We ran harmonic transition-state theory on optB88-vdW//rev-vdW-DF2 on the conversion of TaF5* + H* to TaF4* + HF* on the N termination of ε-TaN(10-11) (remark: the same calculation in rev-vdW-DF2 missed its lab check on barriers; a lower path, on which other bonds change too, may exist; only an estimate, as no saddle converged; a reactant or product has no intact minimum) and found that its log10 of the forward rate constant in s⁻¹ (200 °C, per site at unit coverages) is -18.4, its log10 of the forward rate constant in s⁻¹ (300 °C, per site at unit coverages) is -12.8 and its log10 of the forward rate constant in s⁻¹ (400 °C, per site at unit coverages) is -8.9.